DFT results

With r2SCAN+U, we obtain for EuCdO2 [R-3m] an energy of the trivalent state above the divalent one of 0.30 eV per ion and a shrinkage in volume from the divalent to the trivalent state of -10.0 %.
With r2SCAN+U, we obtain for Yb2ZrS4 [I4/mmm] an energy of the trivalent state above the divalent one of 0.45 eV per ion and a shrinkage in volume from the divalent to the trivalent state of 8.7 %.
With r2SCAN+U, we obtain for EuNi3Cu2 [P6/mmm] an energy of the trivalent state above the divalent one of 0.04 eV per ion and a shrinkage in volume from the divalent to the trivalent state of 2.8 %.
Calculations on Ba2Eu2Sb2O [I4/mmm] with r2SCAN+U yield an energy of the trivalent state above the divalent one of 1.26 eV per ion and a shrinkage in volume from the divalent to the trivalent state of 6.0 %.
With r2SCAN+U, we obtain for EuPtAs [I41md] an energy of the trivalent state above the divalent one of 0.48 eV per ion and a shrinkage in volume from the divalent to the trivalent state of 6.1 %.
With r2SCAN+U, we obtain for EuNBr [C2/m] an energy of the trivalent state above the divalent one of 0.37 eV per ion and a shrinkage in volume from the divalent to the trivalent state of 10.1 %.
Calculations on Ca3EuN2H2 [Pm] with r2SCAN+U yield an energy of the trivalent state above the divalent one of 0.67 eV per ion and a shrinkage in volume from the divalent to the trivalent state of 4.6 %.
Calculations on EuPd2Au [P4/mmm] with r2SCAN+U yield an energy of the trivalent state above the divalent one of 0.07 eV per ion and a shrinkage in volume from the divalent to the trivalent state of 2.8 %.
Calculations on PbEuSe2 [R-3m] with r2SCAN+U yield an energy of the trivalent state above the divalent one of 2.06 eV per ion and a shrinkage in volume from the divalent to the trivalent state of 5.1 %.
With r2SCAN+U, we obtain for CaEuNH [R-3m] an energy of the trivalent state above the divalent one of 0.33 eV per ion and a shrinkage in volume from the divalent to the trivalent state of 6.4 %.
With r2SCAN+U, we obtain for EuAl2Si2 [P-3m1] an energy of the trivalent state above the divalent one of 0.79 eV per ion and a shrinkage in volume from the divalent to the trivalent state of 6.7 %.
With r2SCAN+U, we obtain for Yb2PtS4 [Cmmm] an energy of the trivalent state above the divalent one of -0.16 eV per ion and a shrinkage in volume from the divalent to the trivalent state of 10.4 %.
Calculations on Yb2NiCu [Amm2] with r2SCAN+U yield an energy of the trivalent state above the divalent one of 0.11 eV per ion and a shrinkage in volume from the divalent to the trivalent state of 10.3 %.